At the DFT-r2SCAN level, an α-In2Se3-type Ga2S3 monolayer (at -4% biaxial strain, in a form with both metals fourfold, on the polar form's lattice) (remark: not checked against measurements) shows an E − E_polar of 142.15 meV per 5-atom cell.

At the r2SCAN+rVV10 level, monolayer α-In2Se3-type AlGaTe3 whose planes run Te, Al, Te, Ga, Te from the bottom (centred-middle-anion AbCaB stacking, both metals sixfold, relaxed cell, referenced to the polar form with its fourfold metal below) (remark: not checked against measurements; the gap closes away from the polar form, so it's sensitive to the k-mesh; the polar form is unstable) shows an E − E_polar of 122.97 meV per 5-atom cell.

According to DFT-r2SCAN, α-In2Se3-prototype monolayer AlGaSe2Te (top to bottom Se-Ga-Te-Al-Se) (ref. polar phase with the 4-coordinated metal on the bottom, reversed-polarization state, fully relaxed lattice) (remark: not checked against measurements; the gap closes away from the polar form, so it's sensitive to the k-mesh; the polar form is unstable) has an E − E_polar of -361.98 meV per 5-atom cell.

According to DFT-PBEsol, an α-In2Se3-type Ga2Te3 monolayer (in a form with both metals fourfold, on the polar form's lattice) (remark: not checked against measurements; the gap closes away from the polar form, so it's sensitive to the k-mesh; the polar form is unstable) has an E − E_polar of -42.05 meV per 5-atom cell.

At the DFT (LDA) level, an α-In2Se3-type monolayer of AlGaSe3 (Se-Al-Se-Ga-Se from the bottom) (the polar form is the one with its fourfold metal below, in the reversed form with its fourfold metal above, on the polar form's lattice) (remark: not checked against measurements) shows an E − E_polar of -394.50 meV per 5-atom cell and a step in the planar-averaged electrostatic potential, upper vacuum minus lower of 1.646 V.

According to DFT (LDA), α-In2Se3-prototype monolayer AlInSSe2 (top to bottom Se-In-S-Al-Se) (polar form taken as the one with the 4-coordinated metal below, here a different polar stacking, AbBaC, on its own optimized lattice) (remark: not checked against measurements) has an E − E_polar of 3.35 meV per 5-atom cell.

At the r2SCAN+rVV10 level, an α-In2Se3-type monolayer of Al2SeTe2 (Te-Al-Se-Al-Te from the bottom) (in a form with sixfold metals and the middle anion centred (AbCaB), on its own relaxed lattice) (remark: not checked against measurements) shows an E − E_polar of 526.74 meV per 5-atom cell.

At the DFT (LDA) level, an α-In2Se3-type monolayer of In2Se2Te (Se-In-Te-In-Se from the bottom) (in a form with sixfold metals and the middle anion centred (AbCaB), on the polar form's lattice) (remark: not checked against measurements; rough, as the gap is nearly or fully closed; the gap closes away from the polar form, so it's sensitive to the k-mesh) shows an E − E_polar of -69.12 meV per 5-atom cell.

At the r2SCAN+rVV10 level, an α-In2Se3-type monolayer of In2S3 (at +4% biaxial strain, in a form with sixfold metals and the middle anion off-centre, on the polar form's lattice) (remark: not checked against measurements) shows an E − E_polar of 83.38 meV per 5-atom cell.

At the DFT-r2SCAN level, an α-In2Se3-type monolayer of AlGaSSe2 (Se-Al-S-Ga-Se from the bottom) (the polar form is the one with its fourfold metal below, in a form with sixfold metals and the middle anion centred (AbCaB), on its own relaxed lattice) (remark: not checked against measurements; the polar form is unstable) shows an E − E_polar of 363.27 meV per 5-atom cell.